DFT results

RPBE predicts that interstitial boron (B) at the metastable coincident interface between N-terminated WC-type TaN(0001) and Al-terminated θ-CuAl₂(001) (Γ = 1/1.08 atoms/nm², 3:15 interface supercell, twisted by 15°, TaN lattice strained 0.1% and -3.7%) (remark: the same calculation in r2SCAN missed its lab check; an idealized interface, with no sites tried inside the TaN; the clean interface may be only metastable; a lower structure may exist; the fracture surfaces are metastable; the conductor would break within itself first) has a Rice-Wang change in the work of separation per solute atom (negative if embrittling) (solute on the CuAl2 fracture surface) of -0.08 eV. HSE06 on r2SCAN geometries predicts that a Ga atom (bonded to 4 O; 3.97 Å from the defect) at an O vacancy holding one H (charge -1; as H on metal; the missing O was bonded to 1 In and 2 Ga; nearest metals Ga at 1.9 Å, In at 2.0 Å, Ga at 2.5 Å, Zn at 2.7 Å and In at 3.1 Å) in non-crystalline In–Ga–Zn oxide with [In]:[Ga]:[Zn] = 1:2:1 (remark: such values missed their lab check; a learned potential made the glass; metals trap two of the electrons, and in HSE06 such forms are almost never as stable as charge +1; includes a lasting rearrangement of the glass; the sign means little, as η is near 1) has a quadrupole coupling C_Q of ⁷¹Ga of -18.6 MHz.